Calculated properties

- Si: PBE energy relative to the lonsdaleite phase -11.36 meV per atom